Computed values

Zr impurity at the Σ5 (310)[001] symmetric tilt grain boundary in face-centered cubic Cu, Γ = 1/0.81 atoms/nm² / DFT (r2SCAN) (remark: not checked against measurements) / free-surface segregation energy from a substitutional site in bulk Cu (negative if bound) (solute left where the cleavage finds it) -0.34 eV